Calculated properties

According to r2SCAN, a Ga atom (bonded to 5 O; 2.92 Å from the defect) at interstitial H (charge -1; as H on metal; nearest metals Zn at 1.7 Å, Ga at 1.8 Å, Zn at 2.2 Å, Ga at 2.9 Å and Ga at 3.1 Å) in a-InGaZnO₄ (low density, 5.53 g/cc) (remark: not checked against measurements; a learned potential made the glass; usually not the lowest form at this charge; without the cell's charged background, about 0.2 eV higher per unit of positive charge; with the core hole its sign may differ) has a Ga 1s binding energy shift in the initial-state approximation, relative to the Ga mean in the pristine film of -0.32 eV and a Ga 1s binding energy shift in the initial-state approximation, relative to the same atom without the defect of -0.17 eV.